{"formula": "monoclinic lanthanum sulfide", "sg": "P21/m", "case": "(30-1)-oriented surface", "xc": "r²SCAN", "surface formation energy [J m⁻²]": 0.58}
{"formula": "wurtzite cadmium oxide", "sg": "P63mc", "case": "(21-30)-oriented surface", "xc": "r²SCAN", "surface formation energy [J m⁻²]": 0.95, "observed": "CdO (Fm-3m): mean surface energy 0.5 J/m² (rough surface enthalpy from heat of dissolution of powder, heat of solution calorimetry)"}
{"formula": "orthorhombic MgSnAsP", "sg": "I212121", "case": "(101)-oriented surface", "xc": "r²SCAN", "surface formation energy [J m⁻²]": 0.79}
{"formula": "orthorhombic SrPtIn4", "sg": "Cmcm", "case": "(112)-oriented surface", "xc": "r2SCAN+rVV10", "surface formation energy [J m⁻²]": 0.92}
{"formula": "tetragonal Ti2Si", "sg": "I4/mcm", "case": "(001)-oriented surface", "xc": "PBEsol", "surface formation energy [J m⁻²]": 2.49}
{"formula": "rhombohedral Pd3Ge4", "sg": "R-3m", "case": "(01-12)-oriented surface", "xc": "r2SCAN+rVV10", "surface formation energy [J m⁻²]": 1.16}
{"formula": "orthorhombic BiTi8O7", "sg": "Cmmm", "case": "(010)-oriented surface", "xc": "r²SCAN", "surface formation energy [J m⁻²]": 0.86}
{"formula": "rhombohedral SrZrN2", "sg": "R-3m", "case": "(10-14)-oriented surface", "xc": "r²SCAN", "surface formation energy [J m⁻²]": 0.78}
{"formula": "rhombohedral Ho3ScO6", "sg": "R-3", "case": "(21-31)-oriented surface", "xc": "r²SCAN", "surface formation energy [J m⁻²]": 1.44}
{"formula": "orthorhombic Sr2CdP2", "sg": "Cmc21", "case": "(011)-oriented surface", "xc": "r2SCAN+rVV10", "surface formation energy [J m⁻²]": 0.91}
{"formula": "tetragonal YbNi4P2", "sg": "P42/mnm", "case": "(221)-oriented surface, spin-restricted", "xc": "r²SCAN", "surface formation energy [J m⁻²]": 1.64}
{"formula": "rhombohedral zinc sulfide", "sg": "R3m", "case": "(11-20)-oriented surface", "xc": "r²SCAN", "surface formation energy [J m⁻²]": 0.51}
{"formula": "Be2GeSiP4", "sg": "I-4", "case": "(123) surface", "xc": "r²SCAN", "remark": "may be polar", "surface formation energy [J m⁻²]": 1.34}
{"formula": "tetragonal FeTiSbO6", "sg": "P42nm", "case": "(110)-oriented surface", "xc": "r2SCAN+U", "surface formation energy [J m⁻²]": 0.99}
{"formula": "rhombohedral Ag3Au2Sn", "sg": "R32", "case": "(01-12)-oriented surface", "xc": "r²SCAN", "surface formation energy [J m⁻²]": 0.76}
{"formula": "TiP-type zirconium monophosphide", "case": "(10-10)-oriented surface", "xc": "r²SCAN", "surface formation energy [J m⁻²]": 1.37}
{"formula": "Sm-type lithium", "case": "(10-14)-oriented surface", "xc": "r2SCAN+rVV10", "surface formation energy [J m⁻²]": 0.54}
{"formula": "Y3Au4Zn2", "sg": "Amm2", "case": "(100) surface", "xc": "r2SCAN+rVV10", "surface formation energy [J m⁻²]": 1.46}
{"formula": "orthorhombic LaNiIn4", "sg": "Cmcm", "case": "(110)-oriented surface, spin-restricted", "xc": "r²SCAN", "surface formation energy [J m⁻²]": 0.93}
{"formula": "wurtsalt ZnZrN2", "sg": "P3m1", "case": "(10-11) surface", "xc": "r²SCAN", "remark": "may be polar", "surface formation energy [J m⁻²]": 1.62}
{"formula": "GaAl3", "sg": "Pm-3m", "case": "(100) surface", "xc": "r2SCAN+rVV10", "surface formation energy [J m⁻²]": 1.03}
{"formula": "rhombohedral Cr3N2", "sg": "R-3c", "case": "(11-23)-oriented surface", "xc": "r²SCAN", "surface formation energy [J m⁻²]": 1.61}
{"formula": "monoclinic Tl5Hg2Te5", "sg": "C2/m", "case": "(111)-oriented surface", "xc": "r2SCAN+rVV10", "surface formation energy [J m⁻²]": 0.34}
{"formula": "naldrettite (Pd2Sb)", "case": "(111)-oriented surface", "xc": "r²SCAN", "surface formation energy [J m⁻²]": 0.91}
{"formula": "Mg2GeS4", "sg": "I-4", "case": "(112) surface", "xc": "r²SCAN", "surface formation energy [J m⁻²]": 0.59}
{"formula": "rhombohedral BaSn3O4", "sg": "R3m", "case": "(11-20)-oriented surface", "xc": "r²SCAN", "surface formation energy [J m⁻²]": 0.15}
{"formula": "tetragonal GdCo4B4", "sg": "P42/nmc", "case": "(211)-oriented surface", "xc": "r²SCAN", "surface formation energy [J m⁻²]": 2.34}
{"formula": "O-phase Ti2NbAl", "case": "(001)-oriented surface", "xc": "r²SCAN", "surface formation energy [J m⁻²]": 2.23}
{"formula": "hexagonal titanium diboride", "case": "(10-12)-oriented surface", "xc": "r²SCAN", "surface formation energy [J m⁻²]": 3.91}
{"formula": "Ag2CuSbTe4", "sg": "I-42m", "case": "(103) surface", "xc": "r2SCAN+rVV10", "surface formation energy [J m⁻²]": 0.41}
{"formula": "cubic PdAg7", "sg": "Fm-3m", "case": "(211)-oriented surface", "xc": "r²SCAN", "surface formation energy [J m⁻²]": 1.13}
{"formula": "AgZn2BO4", "sg": "I-42m", "case": "(110) surface", "xc": "r²SCAN", "surface formation energy [J m⁻²]": 0.92}